First-principles data

Compound  System  Functional  Remark  Initial-state Ta 4f XPS shift produced by the defect at a single atomic site 1.8 Å from its center [eV]  Initial-state Ta 4f XPS shift produced by the defect at a single atomic site 1.9 Å from its center [eV]  Average initial-state Ta 4f BE shift due to the defect for 2 atoms 2.1 Å from its center [eV]  Initial-state Ta 4f core-level shift (CLS) in binding energy due to the defect for a single atom at 2.2 Å from its centre (lower in value of 2 inequivalent sites there) [eV]  Defect-induced ΔEB(Ta 4f) (initial state, one atom 2.2 Å from the defect center, higher of 2 distinct values there) [eV]  Initial-state N 1s core-level shift (CLS) in binding energy due to the defect for a single atom at 3.0 Å from its centre (lower in value of 2 inequivalent sites there) [eV]
a-Al2O3 between two TaN(001) contacts (4.8 extra O/nm²)  N vacancy (4.4 Å into the electrode from the electrode's outer plane; nearest its centre are Ta at 1.8 Å, Ta at 1.9 Å and Ta at 2.1 Å) in a stack  PBEsol on r2SCAN geometries  atoms' shifts narrowly missed their lab check; one small model of the interface; the stack has a lower, rebuilt form  -0.71  -0.46  -0.40  -0.44  -0.30  -0.10